Formula & Symmetry & System & Method & Remark & Residual resistivity ρ_↑ of the spin channel parallel to the initial magnetic moments [μΩ·cm] & Residual electrical resistivity of the down-spin subband alone (initial moments taken as spin up) [μΩ·cm] \\
\hline
Co2Si & Pnma & randomly placed Co atoms on Si sites, 12.0 per 100 lattice sites, or 36% of the Si sites, begun with parallel moments, atoms at rest, averaged over directions & r2SCAN + Kubo-Greenwood on PBEsol geometries & may be somewhat high, as the method gives the perfect crystal a resistivity too; unreliable and perhaps mostly an artifact, as the method gives even the perfect crystal a sizable resistivity; the host has few or slow carriers, so it may be off severalfold; functionals differ widely on it; any ferromagnetism of this host is weak, and may not be real; this functional tends to overestimate metals' moments & 76 & 450 \\
Ni₂Si & Pnma, #62 & vacancies created by randomly removing Si atoms, 12.0 per 100 lattice sites, i.e. 36% of the Si sublattice, ferromagnetic initialization, static lattice, directionally averaged & LDA + Kubo-Greenwood on PBEsol geometries & the lattice partly rebuilt itself on relaxing; not fully relaxed & 200 & 200 \\